Mg2 Na3 O6 Sb1 [C2/m] was studied in r²SCAN+rVV10, where its V/N equals 11 Å^3/atom.

Au2 Ca1 S2 [I4₁/amd] was studied in r2SCAN, where its V/N equals 22 Å^3/atom.

thorium nitride fluoride [R3̄m] was studied in HSE06, where its V/N equals 16 Å^3/atom.

Within r2SCAN, Cu1 La1 Sb2 [P4/nmm] is found to have a V/N of 25 Å^3/atom.